Simulation summary

Al2O3 (Pbcn), Mo substituting for Al, 12.5% Mo | GW (G₀W₀@r²SCAN) | theoretical widest gap near the Fermi level: 4.282 eV | theoretical gap between filled and empty levels: 4.282 eV; vs observed: undoped Al2O3 (α (sapphire), R-3c): band gap = 8.8 eV
MgZn$_{14}$Si$_{13}$O$_{42}$ (R3) | r2SCAN | lattice constant a: 12.65 Å | lattice constant c: 13.72 Å
ZrPd5Ag2 (I4/mmm), (100) surface, 4.0 Å film | PBEsol | surface energy: 1.8 J/m2
CdMgSSe (P3m1), Ag$_{Mg}$ center (next to 4 Se), 1 in 8 | HSE06 | theoretical widest gap near the Fermi level: 1.861 eV | theoretical gap between filled and empty levels: 0.000 eV | largest spin moment on one atom: 0.174 μB
AlZnFe$_{2}$ (I4/mmm), Sn$_{Zn}$ center, 1 in 9 | PBEsol | substitution energy: 0.9 eV
Mn$_{4}$V$_{3}$Si (R$\bar{3}$m), Sn$_{V}$ center (8-fold site), 1 in 12 | r2SCAN (remark: doubtful) | density of states within about 0.4 eV of the Fermi level: 0.441 states/eV per atom | spin polarisation near the Fermi level: -73.26 % | net spin moment of the cell: 5.05 μB | largest spin moment on one atom: 1.670 μB
HfYP$_{2}$ (R$\bar{3}$m), (11$\bar{2}$0) surface plane, 7.6 Å film | LDA | density of states within about 0.2 eV of the Fermi level: 0.443 states/eV per atom
TiAl3-type Pd3In (I4/mmm), Re substituting for In, 1 in 8 | HSE06 | substitution energy: 3.6 eV
Hf3Ni4Si4 (Immm), neutral Hf vacancy (12-fold site), 33-atom cell, from the pure elements | r²SCAN-L (remark: doubtful: it includes the strain energy of another functional's geometry) | formation energy: 3.8 eV
InAu$_{3}$Y$_{3}$Mg$_{2}$ (Amm2) | r2SCAN | density of states within about 0.2 eV of the Fermi level: 0.648 states/eV per atom
Cu$_{5}$Ni$_{2}$Pt (I4/mmm) | HISS | density of states within about 0.2 eV of the Fermi level: 0.282 states/eV per atom
Zr2AlC (R-3m), (11-20) surface, 6.6 Å film | PBEsol | surface energy: 2.3 J/m2